First-principles data

InAuTi4N2 (P-6m2) by r2SCAN meta-GGA -> Ti 3d partial density of states at the Fermi level per eV per Ti atom 0.86, Au 5d partial density of states at the Fermi level per eV per Au atom 0.21, In 5s partial density of states at the Fermi level per eV per In atom 0.012, In 5p partial density of states at the Fermi level per eV per In atom 0.14, N 2p partial density of states at the Fermi level per eV per N atom 0.051
Ir2V2La (I4/mmm) by r2SCAN meta-GGA -> La 5d partial density of states at the Fermi level per eV per La atom 0.59, La 4f partial density of states at the Fermi level per eV per La atom 0.060, V 3d partial density of states at the Fermi level per eV per V atom 0.76, Ir 5d partial density of states at the Fermi level per eV per Ir atom 0.18
ZnAu4Sc3 (P4/mmm) by r2SCAN meta-GGA -> Sc 3d partial density of states at the Fermi level per eV per Sc atom 0.71, Au 5d partial density of states at the Fermi level per eV per Au atom 0.078, Zn 3d partial density of states at the Fermi level per eV per Zn atom 0.004
Ga6RuLa (P4/mmm) by r2SCAN meta-GGA -> La 5d partial density of states at the Fermi level per eV per La atom 0.41, La 4f partial density of states at the Fermi level per eV per La atom 0.14, Ru 4d partial density of states at the Fermi level per eV per Ru atom 0.91, Ga 4s partial density of states at the Fermi level per eV per Ga atom 0.028, Ga 4p partial density of states at the Fermi level per eV per Ga atom 0.26
BaPtAl3 (I4mm) by r2SCAN meta-GGA -> Ba 5d partial density of states at the Fermi level per eV per Ba atom 0.57, Pt 5d partial density of states at the Fermi level per eV per Pt atom 0.24, Al 3p partial density of states at the Fermi level per eV per Al atom 0.42
Zn3AgHf2 (Fmmm) by r2SCAN meta-GGA -> Hf 5d partial density of states at the Fermi level per eV per Hf atom 1.46, Ag 4d partial density of states at the Fermi level per eV per Ag atom 0.11, Zn 3d partial density of states at the Fermi level per eV per Zn atom 0.021
Zr6NbRh5 (Immm) by r2SCAN meta-GGA -> Zr 4d partial density of states at the Fermi level per eV per Zr atom 0.67, Nb 4d partial density of states at the Fermi level per eV per Nb atom 0.60, Rh 4d partial density of states at the Fermi level per eV per Rh atom 0.64
Hf2Sc6Y (P-6m2) by r2SCAN meta-GGA -> Y 4d partial density of states at the Fermi level per eV per Y atom 0.54, Sc 3d partial density of states at the Fermi level per eV per Sc atom 0.61, Hf 5d partial density of states at the Fermi level per eV per Hf atom 0.79
InCaSrN (Cmcm) by r2SCAN meta-GGA -> Sr 4d partial density of states at the Fermi level per eV per Sr atom 0.24, Ca 3d partial density of states at the Fermi level per eV per Ca atom 0.048, In 5s partial density of states at the Fermi level per eV per In atom 0.022, In 5p partial density of states at the Fermi level per eV per In atom 0.63, N 2p partial density of states at the Fermi level per eV per N atom 0.14
SnGa3Y2 (Pmm2) by r2SCAN meta-GGA -> Y 4d partial density of states at the Fermi level per eV per Y atom 0.61, Ga 4s partial density of states at the Fermi level per eV per Ga atom 0.016, Ga 4p partial density of states at the Fermi level per eV per Ga atom 0.13, Sn 5s partial density of states at the Fermi level per eV per Sn atom 0.011, Sn 5p partial density of states at the Fermi level per eV per Sn atom 0.11
ZrSc2S (R3m) by r2SCAN meta-GGA -> Sc 3d partial density of states at the Fermi level per eV per Sc atom 0.79, Zr 4d partial density of states at the Fermi level per eV per Zr atom 1.12, S 3p partial density of states at the Fermi level per eV per S atom 0.093
InTi2Hf3 (Cmmm) by r2SCAN meta-GGA -> Hf 5d partial density of states at the Fermi level per eV per Hf atom 0.68, Ti 3d partial density of states at the Fermi level per eV per Ti atom 0.63, In 5s partial density of states at the Fermi level per eV per In atom 0.012, In 5p partial density of states at the Fermi level per eV per In atom 0.27
Al2AgY3 (P4/mmm) by r2SCAN meta-GGA -> Y 4d partial density of states at the Fermi level per eV per Y atom 0.86, Ag 4d partial density of states at the Fermi level per eV per Ag atom 0.093, Al 3p partial density of states at the Fermi level per eV per Al atom 0.27
Zr5Au4In (P4/mmm) by r2SCAN meta-GGA -> Zr 4d partial density of states at the Fermi level per eV per Zr atom 1.30, Au 5d partial density of states at the Fermi level per eV per Au atom 0.15, In 5s partial density of states at the Fermi level per eV per In atom 0.025, In 5p partial density of states at the Fermi level per eV per In atom 0.20
AgIr3La2Ge4 (P-4m2) by r2SCAN meta-GGA -> La 5d partial density of states at the Fermi level per eV per La atom 0.59, La 4f partial density of states at the Fermi level per eV per La atom 0.068, Ir 5d partial density of states at the Fermi level per eV per Ir atom 0.48, Ag 4d partial density of states at the Fermi level per eV per Ag atom 0.083, Ge 4s partial density of states at the Fermi level per eV per Ge atom 0.021, Ge 4p partial density of states at the Fermi level per eV per Ge atom 0.36
La2CoPt (Amm2) by r2SCAN meta-GGA -> La 5d partial density of states at the Fermi level per eV per La atom 0.60, La 4f partial density of states at the Fermi level per eV per La atom 0.059, Co 3d partial density of states at the Fermi level per eV per Co atom 0.40, Pt 5d partial density of states at the Fermi level per eV per Pt atom 0.11
RhAlCa2O6 (C2/m) by r2SCAN meta-GGA -> Ca 3d partial density of states at the Fermi level per eV per Ca atom 0.039, Al 3p partial density of states at the Fermi level per eV per Al atom 0.027, Rh 4d partial density of states at the Fermi level per eV per Rh atom 1.56, O 2p partial density of states at the Fermi level per eV per O atom 0.25
Pd5Ti6Ge (Cmmm) by r2SCAN meta-GGA -> Ti 3d partial density of states at the Fermi level per eV per Ti atom 1.05, Pd 4d partial density of states at the Fermi level per eV per Pd atom 0.24, Ge 4s partial density of states at the Fermi level per eV per Ge atom 0.027, Ge 4p partial density of states at the Fermi level per eV per Ge atom 0.19
AlZn2Pt2PdHf3 (Amm2) by r2SCAN meta-GGA -> Hf 5d partial density of states at the Fermi level per eV per Hf atom 0.70, Pd 4d partial density of states at the Fermi level per eV per Pd atom 0.14, Pt 5d partial density of states at the Fermi level per eV per Pt atom 0.15, Zn 3d partial density of states at the Fermi level per eV per Zn atom 0.008, Al 3p partial density of states at the Fermi level per eV per Al atom 0.41
CuCa2Sr (Cmcm) by r2SCAN meta-GGA -> Sr 4d partial density of states at the Fermi level per eV per Sr atom 0.96, Ca 3d partial density of states at the Fermi level per eV per Ca atom 0.61, Cu 3d partial density of states at the Fermi level per eV per Cu atom 0.045
SnInCu2S4 (I-42m) by r2SCAN meta-GGA -> Cu 3d partial density of states at the Fermi level per eV per Cu atom 0.17, In 5s partial density of states at the Fermi level per eV per In atom 0.020, In 5p partial density of states at the Fermi level per eV per In atom 0.084, Sn 5s partial density of states at the Fermi level per eV per Sn atom 0.70, Sn 5p partial density of states at the Fermi level per eV per Sn atom 0.037, S 3p partial density of states at the Fermi level per eV per S atom 0.41
Os2YSi2 (I4/mmm) by r2SCAN meta-GGA -> Y 4d partial density of states at the Fermi level per eV per Y atom 0.58, Os 5d partial density of states at the Fermi level per eV per Os atom 0.70, Si 3p partial density of states at the Fermi level per eV per Si atom 0.15
lacunar spinel V4GaSe8 (F-43m) by r2SCAN meta-GGA -> Ga 4s partial density of states at the Fermi level per eV per Ga atom 0.002, Ga 4p partial density of states at the Fermi level per eV per Ga atom 0.006, V 3d partial density of states at the Fermi level per eV per V atom 0.16, Se 4p partial density of states at the Fermi level per eV per Se atom 0.014
Sn6Mn6Ho (P6/mmm) by r2SCAN meta-GGA -> Ho 5d partial density of states at the Fermi level per eV per Ho atom 0.56, Mn 3d partial density of states at the Fermi level per eV per Mn atom 0.66, Sn 5s partial density of states at the Fermi level per eV per Sn atom 0.024, Sn 5p partial density of states at the Fermi level per eV per Sn atom 0.26
PtIrMoV (Pmmm) by r2SCAN meta-GGA -> V 3d partial density of states at the Fermi level per eV per V atom 0.73, Mo 4d partial density of states at the Fermi level per eV per Mo atom 0.65, Ir 5d partial density of states at the Fermi level per eV per Ir atom 0.28, Pt 5d partial density of states at the Fermi level per eV per Pt atom 0.20
Ga3Rh2La (Cmcm) by r2SCAN meta-GGA -> La 5d partial density of states at the Fermi level per eV per La atom 0.69, La 4f partial density of states at the Fermi level per eV per La atom 0.092, Rh 4d partial density of states at the Fermi level per eV per Rh atom 0.45, Ga 4s partial density of states at the Fermi level per eV per Ga atom 0.030, Ga 4p partial density of states at the Fermi level per eV per Ga atom 0.30
Ru4VSc3 (P4/mmm) by r2SCAN meta-GGA -> Sc 3d partial density of states at the Fermi level per eV per Sc atom 0.27, V 3d partial density of states at the Fermi level per eV per V atom 0.37, Ru 4d partial density of states at the Fermi level per eV per Ru atom 0.30
Nb2TaTiC4 (P2/m) by r2SCAN meta-GGA -> Ti 3d partial density of states at the Fermi level per eV per Ti atom 0.45, Ta 5d partial density of states at the Fermi level per eV per Ta atom 0.35, Nb 4d partial density of states at the Fermi level per eV per Nb atom 0.58, C 2p partial density of states at the Fermi level per eV per C atom 0.16
CuPtRh2 (R3m) by r2SCAN meta-GGA -> Rh 4d partial density of states at the Fermi level per eV per Rh atom 1.72, Pt 5d partial density of states at the Fermi level per eV per Pt atom 0.91, Cu 3d partial density of states at the Fermi level per eV per Cu atom 0.35
Al9CuSc2 (P4/mmm) by r2SCAN meta-GGA -> Sc 3d partial density of states at the Fermi level per eV per Sc atom 0.44, Cu 3d partial density of states at the Fermi level per eV per Cu atom 0.13, Al 3p partial density of states at the Fermi level per eV per Al atom 0.19
Sc3BiTe2 (I4/mmm) by r2SCAN+rVV10 -> Bi 6s partial density of states at the Fermi level per eV per Bi atom 0.005, Bi 6p partial density of states at the Fermi level per eV per Bi atom 0.084, Sc 3d partial density of states at the Fermi level per eV per Sc atom 1.07, Te 5s partial density of states at the Fermi level per eV per Te atom 0.006, Te 5p partial density of states at the Fermi level per eV per Te atom 0.062
La3CoO7 (Cmcm) by r2SCAN+U -> La 5d partial density of states at the Fermi level per eV per La atom 0.012, La 4f partial density of states at the Fermi level per eV per La atom 0.015, Co 3d partial density of states at the Fermi level per eV per Co atom 0.20, O 2p partial density of states at the Fermi level per eV per O atom 0.26